formula; symmetry; system; theory; remark; result
TiMo₂SiC₄; P3m1, #156; Oᵢ[0] center, 32-atom cell, from the pure elements; PBEsol; -; defect formation energy -1.53 eV
Cs₂PbZn₂S₄(0 1 0) surface; C2/m, #12; 8.1 Å film; PBEsol; -; surface energy 0.34 J/m²
BaNiCu₂; R3̄m, #166; -; BLYP; -; "density of states within about 0.2 eV of the Fermi level 0.572 states/eV per atom; mean Fermi velocity 4.534 10⁵ m/s"
Cu₄MnTe₃Se; Cm, #8; -; PET-OMat-S (machine-learned potential); -; "shear modulus (Hill average) 17.11 GPa; Young's modulus (Hill average) 46.36 GPa; highest zone-centre vibration of the computed cell 218.7 cm⁻¹; energy of mixing from Cu4MnSe4 and Cu4MnTe4 in the I-42m structure 3.513 meV/atom; Poisson's ratio (Hill average) 0.355; longitudinal speed of sound in a polycrystal 3.478 km/s"
Ti2IrSi2; P4/mbm; (100) surface, 9.1 Å film; HSE06; -; work function 4.29 eV
InAt₃; C2/m, #12; Hg_In center, 1 in 8; rVV10; -; "theoretical widest gap near the Fermi level 0.385 eV; theoretical gap between filled and empty levels 0.000 eV"
ZrTeHI; R3m; -; rVV10; -; bulk modulus 38 GPa
La14YAl; P4/mmm; neutral La vacancy (site 3 of 5), 32-atom cell; HSE12; -; density of states within about 0.4 eV of the Fermi level 1.137 states/eV per atom
Ag₂CuAl₄(0 1 0) surface; Imm2, #44; 5.8 Å film; r2SCAN; doubtful: the cell's symmetry or starting geometry may have kept it from a lower structure; work function 4.43 eV
Si2S3; R-3; -; QSGW; -; theoretical band gap 1.54 eV
ST12 Ge; -; Cr_Ge center (site 1 of 2), 1 in 48; HISS; -; "theoretical widest gap near the Fermi level 0.449 eV; theoretical gap between filled and empty levels 0.449 eV; net spin moment of the cell 2 μB; largest spin moment on one atom 3.609 μB"
Au4In2Sb; R-3m; (10-11) surface, 9.4 Å film; PBEsol; -; surface energy 0.55 J/m²
MoCoNi₂(0 0 1) surface; Cmcm, #63; 6.2 Å film; r2SCAN+rVV10; -; surface energy 2.85 J/m²
Ba₂InGaO₅; Ima2, #46; Hg_Ga center, 1 in 4; HSE06; doubtful: the run may have ended in a false, metastable or unconverged electronic or spin state; "theoretical widest gap near the Fermi level 2.787 eV; theoretical gap between filled and empty levels 0.000 eV; net spin moment of the cell 0.500 μB; largest spin moment on one atom 0.157 μB"
trirutile-type MgTa₂O₆; -; Cd_Ta center, 1 in 8; r2SCAN; doubtful: the moment doesn't fit the electron count, so bands are partly filled on this k-mesh; "net spin moment of the cell 2.78 μB; largest spin moment on one atom 0.340 μB"
beta-B₃Si; -; Ge_B center (site 4 of 4), 1 in 24; PET-OMat-S (machine-learned potential); -; substitution energy 2.60 eV